monoclinic PbBeF$_4$ (P2$_1$, no. 4) | HSE06 with spin-orbit coupling | offset of the lowest direct bandgap above the fundamental bandgap (HSE06 hybrid functional with spin–orbit interaction): 0.09 eV | SOC-induced band gap narrowing (HSE06): 0.58 eV
monoclinic Pd$_2$IBrCl$_2$ (Pc, no. 7) | r2SCAN | calculated isolated monolayer bandgap: 0.97 eV
orthorhombic SrMnAs$_2$ (Pnma, no. 62) | r2SCAN | D$_{calc}$: 5.18 g cm⁻³ | signed distance to the hull of all other phases (positive above): -11 meV atom⁻¹ | atomization energy per atom: 3.63 eV/atom | DOS at E$_F$: 0.07 per eV per atom
tetragonal LiFeO$_2$ (P4$_1$2$_1$2, no. 92) | r2SCAN | magnetization M: 0.00 μB/atom
monoclinic PdSeS (C2/m, no. 12) | r2SCAN+rVV10 | volume: 19.3 Å^3/atom
tetragonal Fr$_2$Rb$_2$OBr$_2$ (I4/mmm, no. 139) | r2SCAN | magnetization M: 0.00 μB/atom
tetragonal Cs$_2$GdGaO$_4$ (I-4, no. 82) | r2SCAN | formation enthalpy: -2.36 eV/atom
tetragonal NbF$_2$ (P4$_2$/mnm, no. 136) | r2SCAN | D$_{calc}$: 4.86 g cm⁻³ | atomization energy per atom: 4.99 eV/atom
CdMnI4 (C2/m) | r2SCAN+rVV10 | volume: 34.7 Å^3/atom
orthorhombic CsZnAsSe$_4$ (I222, no. 23) | r2SCAN | formation enthalpy: -0.64 eV/atom
orthorhombic K$_2$Ag$_2$SnS$_4$ (Fddd, no. 70) | r2SCAN+rVV10 | magnetization M: 0.00 μB/atom
tetragonal RbVF$_4$ (P4/mbm, no. 127) | r2SCAN | formation enthalpy: -3.26 eV/atom